Relaxed structures from a DFT study of an ordered monolayer of the phosphonic acid C12H27O3P (R-PO(OH)2 → RPO3H* + H*, R = dodecyl, H* on a surface anion) on bare GaN(10-10)

They can include metastable forms, forms that only their symmetry keeps from distorting, and reference structures, such as a clean host or a free molecule. Many lattices were held, and may come from another functional. Learned potentials proposed many of the starting structures, and made any amorphous part.

A slab (24 C, 24 Ga, 54 H, 24 N, 6 O and 2 P atoms), relaxed in rev-vdW-DF2 with the first 24 atoms held:
134
Lattice="-8.053 1.5158 0 -0.3234 -6.0632 0 0 0 48" pbc="T T F"
N -2.652 -5.104 1
N -7.912 -2.072 1
N -5.12 -0.557 1
Ga -7.057 -3.647 1.248
Ga -4.265 -2.131 1.248
Ga -1.473 -0.616 1.248
Ga -1.551 -3.802 1.797
Ga -6.812 -0.77 1.797
Ga -4.02 0.746 1.797
N -5.271 -3.609 1.881
N -2.479 -2.093 1.881
N -7.74 0.939 1.881
N -1.259 -4.341 3.729
N -6.519 -1.309 3.729
N -3.727 0.207 3.729
Ga -0.334 -6.043 3.779
Ga -5.595 -3.012 3.779
Ga -2.803 -1.496 3.779
Ga -2.953 -4.549 4.622
N -6.677 -4.348 4.649
N -3.885 -2.832 4.649
Ga -8.214 -1.517 4.622
N -1.093 -1.316 4.649
Ga -5.422 -0.001 4.622
N -2.661 -5.098 6.486
Ga -6.985 -3.784 6.509
Ga -4.19 -2.262 6.514
N -7.911 -2.065 6.487
Ga -1.404 -0.748 6.51
N -5.122 -0.547 6.502
Ga -4.347 -5.301 7.438
Ga -1.563 -3.782 7.401
N -5.283 -3.584 7.434
Ga -6.819 -0.758 7.433
N -7.755 0.957 7.435
N -2.494 -2.058 7.457
N -1.268 -4.35 9.226
Ga -0.337 -6.054 9.277
Ga -5.604 -3.023 9.279
Ga -2.8 -1.483 9.313
N -6.518 -1.313 9.294
N -3.713 0.223 9.311
N -6.675 -4.382 10.14
Ga -2.951 -4.501 10.194
Ga -0.166 -3.066 10.183
N -3.901 -2.821 10.163
N -1.076 -1.347 10.197
Ga -5.411 -0.012 10.245
H -6.758 -4.07 11.127
H -4.105 -2.581 11.15
H -1.13 -1.028 11.187
O -8.046 -2.337 11.858
O -2.45 -4.626 11.97
O -5.059 -0.679 11.952
O -5.286 -4.297 12.641
P -1.051 -4.694 12.666
O -0.319 -0.089 12.793
P -5.118 0.364 13.16
H -7.247 0.662 13.522
H -2.924 -0.273 13.816
H -1.316 -2.742 13.922
O -6.478 0.125 13.936
C -1.218 -3.803 14.219
C -3.871 -0.144 14.367
H -7.14 -2.578 14.566
H -4.239 -2.277 14.606
H -2.165 -4.1 14.698
H -4.069 -5.317 15.013
C -8.072 -2.506 15.155
C -4.168 -1.372 15.239
H -0.079 -0.078 15.412
H -5.153 -1.252 15.724
H -7.951 -1.611 15.79
H -2.092 -1.63 15.818
C -8.241 -3.741 16.037
H -6.131 -4.143 16.235
C -3.081 -1.544 16.308
H -3.386 -3.665 16.646
H -1.072 -5.122 16.69
C -7.012 -4.019 16.894
H -3.027 -0.618 16.916
H -6.994 -0.079 17.132
C -3.286 -2.736 17.244
H -6.8 -3.135 17.529
H -1.186 -2.989 17.702
H -4.247 -2.625 17.784
C -6.846 0.809 17.776
H -4.736 0.448 18.098
C -2.144 -2.907 18.25
H -7.768 0.904 18.383
H -2.441 -5.03 18.558
C -5.656 0.575 18.702
H -2.057 -1.988 18.864
H -5.977 -1.542 19.013
C -2.301 -4.118 19.172
H -5.812 -4.58 19.316
H -8.237 -2.908 19.503
C -5.833 -0.629 19.624
H -3.227 -4.014 19.77
H -3.725 -0.954 19.99
C -1.107 -4.323 20.106
H -6.765 -0.508 20.209
H -1.072 -0.385 20.409
C -4.657 -0.835 20.576
H -0.965 -3.413 20.723
H -4.965 -2.951 20.897
C -1.249 -5.538 21.025
H -4.515 0.083 21.182
H -7.185 -4.351 21.339
C -4.831 -2.034 21.505
H -2.168 -5.436 21.633
C -8.101 -4.227 21.949
H -2.722 -2.33 21.882
H -5.768 -1.919 22.083
H -8.086 -0.28 22.294
H -7.941 -3.309 22.548
C -3.659 -2.234 22.465
H -3.977 -4.35 22.744
C -7.927 0.641 22.891
H -3.534 -1.325 23.088
H -5.81 0.337 23.194
C -3.819 -3.453 23.373
H -0.789 -0.751 23.503
H -1.693 -3.813 23.707
C -6.721 0.441 23.811
H -4.738 -3.34 23.976
H -6.993 -1.699 24.149
C -2.618 -3.677 24.291
H -6.897 -4.709 24.418
C -6.859 -0.772 24.732
H -2.749 -4.57 24.925
H -2.462 -2.812 24.957
H -5.967 -0.903 25.366
H -7.734 -0.671 25.395

A slab (24 C, 24 Ga, 54 H, 24 N, 6 O and 2 P atoms), relaxed in rev-vdW-DF2 with the first 24 atoms held:
134
Lattice="-8.053 1.5158 0 -0.3234 -6.0632 0 0 0 48" pbc="T T F"
N -2.652 -5.104 1
N -7.912 -2.072 1
N -5.12 -0.557 1
Ga -7.057 -3.647 1.248
Ga -4.265 -2.131 1.248
Ga -1.473 -0.616 1.248
Ga -1.551 -3.802 1.797
Ga -6.812 -0.77 1.797
Ga -4.02 0.746 1.797
N -5.271 -3.609 1.881
N -2.479 -2.093 1.881
N -7.74 0.939 1.881
N -1.259 -4.341 3.729
N -6.519 -1.309 3.729
N -3.727 0.207 3.729
Ga -0.334 -6.043 3.779
Ga -5.595 -3.012 3.779
Ga -2.803 -1.496 3.779
Ga -2.953 -4.549 4.622
N -6.677 -4.348 4.649
N -3.885 -2.832 4.649
Ga -8.214 -1.517 4.622
N -1.093 -1.316 4.649
Ga -5.422 -0.001 4.622
N -2.651 -5.094 6.504
Ga -6.989 -3.781 6.51
Ga -4.194 -2.269 6.508
N -7.92 -2.067 6.487
Ga -1.398 -0.747 6.514
N -5.124 -0.552 6.487
Ga -1.55 -3.785 7.442
N -5.288 -3.59 7.431
N -2.49 -2.071 7.43
Ga -6.825 -0.755 7.413
Ga -4.031 0.757 7.425
N -7.755 0.971 7.456
N -6.534 -1.326 9.244
Ga -0.33 -6.035 9.313
N -1.233 -4.321 9.32
Ga -5.603 -3.029 9.276
Ga -2.812 -1.508 9.271
N -3.732 0.196 9.277
N -3.883 -2.867 10.127
Ga -2.949 -4.562 10.211
N -6.659 -4.39 10.189
Ga -8.211 -1.466 10.235
N -1.114 -1.307 10.161
Ga -5.422 -0.042 10.192
H -3.962 -2.567 11.119
H -1.323 -1.043 11.141
H -6.703 -4.063 11.179
O -2.633 -5.269 11.901
O -5.231 -0.8 11.881
O -7.701 -1.478 12.03
O -2.526 -2.839 12.65
O -5.931 -3.139 12.686
P -6.285 -1.659 12.675
P -2.712 -4.252 13.127
H -4.849 -3.931 13.435
H -0.528 -4.856 13.861
O -4.099 -4.488 13.86
H -1.349 -0.964 14.209
H -6.202 0.161 14.165
C -1.525 -4.855 14.335
C -6.341 -0.923 14.322
H -4.374 -1.795 14.734
H -7.359 -1.072 14.72
C -1.551 -0.159 14.939
H -1.51 -4.085 15.128
H -2.634 -0.201 15.141
C -5.282 -1.496 15.29
H -6.222 -3.442 15.409
H -4.963 -0.692 15.978
C -5.824 -2.675 16.1
H -7.763 1.171 16.086
H -0.818 -2.561 16.247
C -0.803 -0.401 16.25
H -3.985 -3.761 16.422
H -6.69 -2.323 16.697
H -2.262 -1.833 16.95
C -1.161 -1.735 16.898
H -1.37 -5.645 16.954
C -4.803 -3.331 17.031
H -5.66 0.937 17.237
H -4.343 -2.564 17.685
C -5.434 -4.425 17.895
H -3.366 0.367 18.095
H -0.318 -4.067 18.228
C -0.57 -1.922 18.293
H -7.533 -0.219 18.264
H -6.204 -3.971 18.552
C -4.448 -5.222 18.751
H -1.911 -3.549 18.783
C -0.83 -3.316 18.86
H -5.403 -0.893 18.926
H -0.989 -1.157 18.974
H -3.89 -4.534 19.416
C -4.819 -0.23 19.594
H -3.167 -1.619 19.786
H -7.925 -4.07 20.228
C -0.379 -3.485 20.308
H -5.564 0.26 20.254
H -7.376 -1.656 20.405
C -3.881 -1.088 20.446
H -1.563 -5.272 20.622
H -5.272 -2.731 20.646
C -0.53 -4.918 20.817
H -0.956 -2.796 20.954
H -3.269 -0.436 21.098
C -4.639 -2.103 21.305
H -3.068 -3.582 21.497
H -5.341 -1.558 21.968
C -3.755 -3.017 22.155
H -7.27 0.453 22.231
H -5.226 -4.588 22.331
C -8.269 -3.555 22.304
H -7.264 -3.142 22.508
H -0.944 -0.886 22.54
H -3.112 -2.403 22.817
C -8.007 1.062 22.791
H -0.92 -4.452 22.891
C -4.57 -3.998 23
H -2.744 0.495 23.212
H -5.246 -3.424 23.66
C -3.722 -4.947 23.845
H -7.074 -1.166 24.224
C -7.758 0.906 24.292
H -4.029 0.435 24.44
H -7.094 -4.729 24.543
H -3.076 -4.39 24.545
H -0.758 -2.503 24.545
C -7.82 -0.55 24.753
H -0.448 -0.008 24.847
H -7.631 -0.646 25.834

A slab (24 C, 24 Ga, 54 H, 24 N, 6 O and 2 P atoms), relaxed in rev-vdW-DF2 with the first 24 atoms held:
134
Lattice="8.3763 4.5474 0 -2.4687 4.5474 0 0 0 48" pbc="T T F"
N 0.464 2.475 1
N 3.256 3.991 1
N 6.048 5.507 1
Ga 1.319 0.9 1.248
Ga 4.111 2.416 1.248
Ga 6.903 3.932 1.248
Ga -1.228 2.262 1.797
Ga 1.564 3.777 1.797
Ga 4.356 5.293 1.797
N -2.155 3.97 1.881
N 0.637 5.486 1.881
N 3.429 7.002 1.881
N -0.935 1.723 3.729
N 1.857 3.239 3.729
N 4.649 4.754 3.729
Ga -0.011 0.02 3.779
Ga 2.781 1.536 3.779
Ga 5.573 3.052 3.779
Ga 0.163 3.03 4.622
Ga 2.955 4.546 4.622
N -0.769 4.747 4.649
Ga 5.747 6.062 4.622
N 2.023 6.263 4.649
N 4.815 7.778 4.649
Ga 1.385 0.762 6.508
Ga 4.192 2.286 6.507
N 0.45 2.475 6.492
Ga 6.976 3.798 6.516
N 3.265 4.002 6.483
N 6.043 5.515 6.505
Ga 1.564 3.792 7.396
Ga 4.344 5.308 7.441
N 0.627 5.505 7.404
Ga 7.138 6.822 7.444
N 3.418 7.032 7.453
N 6.204 8.543 7.458
Ga 2.796 1.526 9.245
N 1.878 3.231 9.223
Ga -0.006 0.019 9.31
Ga 5.57 3.054 9.305
N 4.639 4.753 9.304
N 7.437 6.267 9.322
N -0.751 4.732 10.138
N 2.037 6.247 10.132
Ga 0.196 3.049 10.174
Ga 2.931 4.537 10.219
Ga 5.734 6.054 10.237
N 4.823 7.763 10.2
H -0.768 5.049 11.129
H 1.733 6.419 11.123
H 4.666 8.072 11.174
O 0.675 2.73 11.918
O 5.864 5.28 11.933
O 2.86 4.104 12.033
O 2.912 1.584 12.349
P 2.096 2.832 12.589
O 6.12 7.519 13.156
P 6.197 6.022 13.287
H 7.908 4.56 13.491
O 7.645 5.507 13.706
H -0.139 4.024 13.969
H 4.686 4.415 14.222
C 1.756 3.04 14.342
H 3.181 6.374 14.317
H 1.492 2.012 14.644
C 5.098 5.373 14.583
H 2.713 3.276 14.84
C 0.63 3.997 14.756
H 1.02 5.026 14.843
C 3.991 6.316 15.07
H 4.403 7.336 15.176
H 5.77 5.136 15.428
H -1.869 4.6 15.728
H -0.412 2.516 15.915
C -0.017 3.539 16.065
H 4.022 2.368 16.265
H 3.009 4.84 16.326
C 3.431 5.858 16.421
C -1.146 4.445 16.55
H -0.743 5.447 16.797
H 0.75 3.45 16.86
C 2.367 6.787 17.003
H 4.269 5.769 17.141
H 5.269 3.247 17.162
H 7.114 4.973 17.486
H 6.068 7.441 17.51
C -1.881 3.883 17.767
H 2.379 2.802 18.112
H 1.349 5.26 18.144
C 7.857 4.795 18.291
C 1.77 6.27 18.312
H -0.094 1.243 18.529
H -1.153 3.692 18.581
C 3.153 2.631 18.885
H 3.58 3.627 19.11
H 2.576 6.138 19.061
H 5.296 5.331 19.302
H 4.244 7.796 19.285
C 7.151 4.237 19.525
H 0.627 3.147 19.923
H -0.408 5.615 19.905
C 2.486 2.063 20.138
C 6.064 5.154 20.081
H 6.5 6.148 20.303
H 5.435 8.593 20.316
C 1.389 2.962 20.707
H 3.255 1.885 20.916
H 1.814 3.955 20.95
H 4.963 3.605 21.118
H 3.523 5.669 21.152
C 5.396 4.6 21.339
H 0.281 1.389 21.694
H -1.154 3.465 21.742
C 0.708 2.379 21.945
C 4.312 5.51 21.914
H 6.171 4.423 22.111
H 4.74 6.511 22.116
C -0.388 3.275 22.521
H 1.471 2.188 22.727
H 0.038 4.265 22.771
H 3.255 3.96 22.987
H 1.784 6.032 23.025
C 3.677 4.961 23.192
H 6.878 6.25 23.503
H 5.441 8.341 23.594
C -1.064 2.686 23.76
C 2.59 5.873 23.761
H 4.468 4.807 23.951
H 2.998 6.863 24.019
C 6.228 8.139 24.34
H -0.296 2.486 24.53
H -1.732 4.565 24.646
H 2.135 5.447 24.669
H 5.745 7.686 25.22

A slab (12 C, 16 Ga, 27 H, 16 N, 3 O and 1 P atoms), relaxed in rev-vdW-DF2 with the first 16 atoms held:
75
Lattice="5.5842 3.0316 0 -2.4687 4.5474 0 0 0 48" pbc="T T F"
N 0.464 2.475 1
N 3.256 3.991 1
Ga 1.319 0.9 1.248
Ga 4.111 2.416 1.248
Ga -1.228 2.262 1.797
Ga 1.564 3.777 1.797
N -2.155 3.97 1.881
N 0.637 5.486 1.881
N -0.935 1.723 3.729
N 1.857 3.239 3.729
Ga -0.011 0.02 3.779
Ga 2.781 1.536 3.779
Ga 0.163 3.03 4.622
Ga 2.955 4.546 4.622
N -0.769 4.747 4.649
N 2.023 6.263 4.649
Ga 1.384 0.761 6.511
Ga 4.193 2.286 6.511
N 0.45 2.474 6.491
N 3.265 4.003 6.492
Ga 1.558 3.788 7.395
N 0.627 5.505 7.413
Ga -1.235 2.278 7.451
N -2.17 3.999 7.469
Ga 2.788 1.523 9.249
N 1.864 3.225 9.223
Ga -0.01 0.021 9.332
N -0.934 1.726 9.332
Ga 0.194 3.045 10.205
Ga 2.927 4.53 10.196
N -0.749 4.735 10.167
N 2.022 6.241 10.163
H -0.762 5.064 11.156
H 1.754 6.425 11.154
O 0.665 2.717 11.964
O 2.952 3.965 11.953
O 0.35 6.042 12.547
P 2.098 2.818 12.634
H 1.01 4.22 14.16
C 1.768 3.427 14.295
H 3.431 4.798 14.45
H 4.541 2.566 14.48
H 1.3 2.595 14.85
C 2.986 3.98 15.044
C 4.07 2.96 15.4
H -0.03 1.437 15.812
H -1.276 3.784 15.802
H 3.609 2.087 15.902
H 2.616 4.444 15.976
C 5.13 3.578 16.312
C -1.791 4.151 16.711
H 0.884 3.489 17.192
H 4.64 3.964 17.228
H -0.334 5.689 17.154
H 3.369 6.286 17.203
C -0.774 4.802 17.649
C 0.347 3.861 18.086
H 1.172 0.642 18.545
H 3.015 3.238 18.527
H -0.091 2.964 18.565
H 1.758 5.425 18.58
C 1.345 4.509 19.045
C 2.492 3.581 19.441
H 2.08 2.665 19.905
H 5.121 2.879 19.867
H 3.94 5.119 19.924
H 0.812 4.847 19.955
C 3.507 4.213 20.393
C 4.633 3.256 20.785
H 0.553 1.742 21.226
H 4.196 2.367 21.277
H 2.989 4.566 21.307
C 0.096 0.857 21.7
H -1.562 4.696 21.938
H -0.353 1.187 22.651

A slab (12 C, 16 Ga, 27 H, 16 N, 3 O and 1 P atoms), relaxed in rev-vdW-DF2 with the first 16 atoms held:
75
Lattice="0.3234 6.0632 0 -5.2608 3.0316 0 0 0 48" pbc="T T F"
N -4.797 5.507 1
N -2.005 7.022 1
Ga -3.942 3.932 1.248
Ga -1.15 5.448 1.248
Ga -1.228 2.262 1.797
Ga -3.697 6.809 1.797
N -2.155 3.97 1.881
N -4.624 8.518 1.881
N -0.935 1.723 3.729
N -3.404 6.27 3.729
Ga -0.011 0.02 3.779
Ga -2.48 4.567 3.779
N -3.561 3.231 4.649
N -0.769 4.747 4.649
Ga -5.098 6.062 4.622
Ga -2.306 7.578 4.622
Ga -3.866 3.799 6.511
Ga -1.079 5.313 6.511
N -4.795 5.515 6.491
N -2.012 7.027 6.492
Ga -1.238 2.285 7.407
Ga -3.701 6.816 7.439
N -4.632 8.533 7.424
N -2.174 4.006 7.457
N -0.926 1.717 9.23
Ga -0.004 0.011 9.258
Ga -2.479 4.569 9.322
N -3.404 6.269 9.323
Ga -2.605 1.528 10.194
Ga 0.14 3.019 10.206
N -3.56 3.211 10.162
N -0.751 4.737 10.161
H -3.823 3.392 11.155
H -0.775 5.054 11.153
O -1.8 7.254 11.943
O 0.131 2.473 11.975
O -5.212 3.014 12.536
P -0.697 1.29 12.625
H -2.322 3.451 13.511
C -1.089 1.833 14.292
H -0.811 3.988 14.267
C -1.642 3.266 14.364
H -1.841 1.111 14.654
H -0.191 1.713 14.918
H -3.301 5.364 14.994
H -3.343 2.877 15.627
C -2.425 3.495 15.659
C -2.802 4.956 15.897
H -1.878 5.55 16.027
H -1.838 3.128 16.523
H -4.624 6.999 16.477
H -4.612 4.53 17.008
C -3.7 5.148 17.12
C -4.102 6.602 17.37
H -3.19 7.22 17.484
H -3.181 4.752 18.015
H -0.662 5.6 17.987
H -0.641 3.128 18.489
C -4.989 6.777 18.602
C -0.129 5.197 18.871
H -4.801 2.784 18.98
H -4.463 6.373 19.489
H -1.934 7.222 19.506
H -1.92 4.743 19.997
C -1.008 5.361 20.111
C -1.41 6.809 20.391
H -0.822 1.363 20.517
H -3.575 2.773 21.017
H -0.475 4.953 20.992
H -3.205 6.338 21.501
C -2.302 6.967 21.623
C -3.035 2.353 21.883
H -2.152 2.989 22.059
H -1.772 6.566 22.507
H -3.694 2.441 22.761

A slab (12 C, 16 Ga, 27 H, 16 N, 3 O and 1 P atoms), relaxed in rev-vdW-DF2 with the first 16 atoms held:
75
Lattice="0.3234 6.0632 0 -5.2608 3.0316 0 0 0 48" pbc="T T F"
N -4.797 5.507 1
N -2.005 7.022 1
Ga -3.942 3.932 1.248
Ga -1.15 5.448 1.248
Ga -1.228 2.262 1.797
Ga -3.697 6.809 1.797
N -2.155 3.97 1.881
N -4.624 8.518 1.881
N -0.935 1.723 3.729
N -3.404 6.27 3.729
Ga -0.011 0.02 3.779
Ga -2.48 4.567 3.779
N -3.561 3.231 4.649
N -0.769 4.747 4.649
Ga -5.098 6.062 4.622
Ga -2.306 7.578 4.622
Ga -3.873 3.794 6.512
Ga -1.075 5.315 6.513
N -4.794 5.514 6.487
N -2.016 7.025 6.492
Ga -1.236 2.28 7.398
N -2.172 3.999 7.441
Ga -3.705 6.815 7.441
N -4.635 8.535 7.453
N -0.933 1.727 9.218
Ga -0.017 0.025 9.299
Ga -2.471 4.547 9.294
N -3.404 6.251 9.318
Ga -2.608 1.509 10.189
Ga 0.151 3.003 10.223
N -3.557 3.204 10.183
N -0.754 4.723 10.183
H -3.658 3.512 11.168
H -0.961 5.009 11.158
O -5.026 5.284 11.929
O -1.665 7.042 11.854
P -1.154 2.05 12.7
O -1.905 3.34 12.854
H -5.198 3.443 13.906
H -2.13 5.891 13.945
C -0.735 1.122 14.192
C -1.624 6.431 14.763
H -0.293 1.823 14.922
H -2.354 7.155 15.169
H -2.854 4.063 15.36
H -0.462 4.74 15.433
C -1.247 5.41 15.837
C -2.452 4.567 16.259
H -3.253 5.237 16.632
H -0.805 5.915 16.717
H -3.79 2.209 16.849
H -1.346 2.84 16.954
C -2.136 3.522 17.328
C -3.358 2.701 17.742
H -4.145 3.385 18.118
H -1.708 4.017 18.222
H -4.37 6.374 18.344
H -1.945 7.026 18.43
C -2.73 7.711 18.806
C -3.951 6.894 19.227
H -4.748 7.578 19.579
H -2.62 2.144 19.696
H -0.011 1.492 19.849
H -2.832 5.199 19.967
C -3.641 5.87 20.319
C -4.843 5.024 20.739
H -0.381 2.655 21.128
H -3.235 6.394 21.206
H -0.555 5.632 21.347
H -3.702 3.313 21.399
C -4.499 3.971 21.794
C -0.117 6.156 22.213
H -1.234 0.72 22.653
H -4.068 4.472 22.68
H 0.162 5.394 22.958

A slab (24 C, 40 Ga, 54 H, 40 N, 6 O and 2 P atoms), relaxed in rev-vdW-DF2 with the first 40 atoms held:
166
Lattice="-13.6372 -1.5158 0 -0.3234 -6.0632 0 0 0 48" pbc="T T F"
N -5.444 -6.62 1
N -13.497 -5.104 1
N -2.652 -5.104 1
N -10.705 -3.588 1
N -7.912 -2.072 1
Ga -12.642 -6.679 1.248
Ga -9.85 -5.163 1.248
Ga -7.057 -3.647 1.248
Ga -4.265 -2.131 1.248
Ga -1.473 -0.616 1.248
Ga -4.343 -5.317 1.797
Ga -12.396 -3.802 1.797
Ga -1.551 -3.802 1.797
Ga -9.604 -2.286 1.797
Ga -6.812 -0.77 1.797
N -10.855 -6.64 1.881
N -8.063 -5.125 1.881
N -5.271 -3.609 1.881
N -13.324 -2.093 1.881
N -2.479 -2.093 1.881
N -4.051 -5.856 3.729
N -12.104 -4.341 3.729
N -1.259 -4.341 3.729
N -9.312 -2.825 3.729
N -6.519 -1.309 3.729
Ga -11.179 -6.043 3.779
Ga -0.334 -6.043 3.779
Ga -8.387 -4.527 3.779
Ga -5.595 -3.012 3.779
Ga -2.803 -1.496 3.779
N -12.261 -7.38 4.649
Ga -5.745 -6.065 4.622
N -9.469 -5.864 4.649
Ga -2.953 -4.549 4.622
N -6.677 -4.348 4.649
Ga -11.006 -3.033 4.622
Ga -0.161 -3.033 4.622
N -3.885 -2.832 4.649
Ga -8.214 -1.517 4.622
N -1.093 -1.316 4.649
Ga -12.559 -6.817 6.514
N -5.444 -6.623 6.487
Ga -9.778 -5.302 6.514
N -13.496 -5.105 6.485
N -2.659 -5.094 6.505
Ga -6.989 -3.778 6.511
N -10.696 -3.579 6.492
Ga -4.188 -2.278 6.525
N -7.929 -2.067 6.495
Ga -1.402 -0.746 6.511
Ga -7.148 -6.817 7.409
Ga -4.373 -5.305 7.414
N -8.084 -5.094 7.442
Ga -12.397 -3.787 7.397
Ga -1.552 -3.773 7.405
N -5.299 -3.593 7.434
N -13.334 -2.069 7.436
N -2.476 -2.056 7.447
N -10.864 -6.623 7.458
Ga -9.608 -2.278 7.456
N -12.101 -4.344 9.22
N -6.523 -1.297 9.231
Ga -11.174 -6.044 9.306
N -4.059 -5.884 9.309
Ga -8.38 -4.544 9.297
N -1.239 -4.376 9.292
Ga -5.573 -2.987 9.317
N -9.312 -2.835 9.346
Ga -13.632 -1.536 9.287
Ga -2.822 -1.53 9.342
Ga -3.03 -4.425 9.956
Ga -5.772 -6.069 10.209
N -9.461 -5.89 10.193
Ga -13.776 -4.567 10.173
N -6.671 -4.344 10.164
Ga -11.024 -3.064 10.231
N -3.889 -2.839 10.153
Ga -8.177 -1.524 10.234
N -11.924 -1.34 10.186
N -1.078 -1.348 10.185
H -6.855 -4.078 11.149
H -12.461 -7.116 11.158
H -9.554 -5.575 11.178
H -1.105 -1.101 11.192
O -13.246 -5.123 11.873
O -11.019 -3.839 11.928
O -7.537 -1.964 11.934
O -5.725 -6.588 11.98
H -4.319 -2.625 12.465
P -12.42 -4.014 12.675
P -6.775 -0.805 12.735
O -13.18 -2.719 12.751
O -7.947 -5.636 12.858
H -2.566 -4.156 12.879
H -10.612 -6.209 13.336
H -3.986 -5.009 13.528
C -4.164 -2.839 13.532
C -3.339 -4.121 13.682
H -6.171 -3.647 13.757
H -12.132 -6.943 13.915
H -3.575 -1.985 13.926
C -11.362 -6.186 14.149
C -12.006 -4.794 14.236
C -5.521 -2.894 14.242
H -1.127 -5.656 14.343
C -6.256 -1.543 14.299
H -9.308 -2.166 14.615
H -11.312 -4.094 14.728
H -12.929 -4.817 14.843
H -5.623 -0.776 14.784
H -7.171 -1.624 14.904
C -2.61 -4.225 15.024
H -1.929 -3.355 15.117
C -1.814 -5.516 15.199
H -2.185 -0.318 15.169
H -5.384 -3.233 15.286
C -10.641 -6.511 15.462
H -9.78 -5.824 15.555
H -10.695 -2.559 15.635
C -9.823 -1.888 15.556
H -7.953 -3.807 15.735
H -12.926 -2.502 15.847
H -3.341 -4.13 15.851
H -11.309 -6.296 16.318
C -1.019 -5.558 16.505
H -0.288 -4.725 16.519
H -6.229 -5.336 16.624
C -13.596 -2.334 16.71
C -8.893 -2.138 16.745
H -0.694 -1.648 16.686
H -8.07 -1.398 16.721
C -8.301 -3.55 16.756
H -9.097 -4.28 16.991
H -1.701 -5.376 17.359
H -11.474 -3.998 17.359
H -4.017 -0.808 17.431
H -6.364 -2.969 17.512
C -6.514 -5.12 17.673
C -7.141 -3.727 17.735
H -9.434 -1.946 17.691
H -7.275 -5.877 17.944
C -12.793 -2.41 18.009
H -12.019 -1.617 18.009
H -12.903 -4.561 18.234
C -12.126 -3.77 18.224
H -4.532 -4.531 18.303
H -2.221 -2.433 18.265
C -4.337 -0.62 18.477
C -5.289 -5.292 18.57
H -5.105 -1.385 18.703
H -9.95 -5.444 18.837
H -7.484 -3.517 18.768
H -13.457 -2.187 18.867
H -2.699 -6.117 19.193
C -2.525 -2.215 19.303
C -3.142 -0.82 19.412
C -11.298 -3.862 19.507
H -10.531 -3.064 19.503
H -5.575 -5.088 19.621
H -3.246 -2.991 19.607
H -11.369 -6.032 19.732
C -10.622 -5.223 19.683
H -1.633 -2.319 19.941
H -11.95 -3.653 20.376
H -3.464 -0.637 20.454
H -10.02 -5.263 20.605
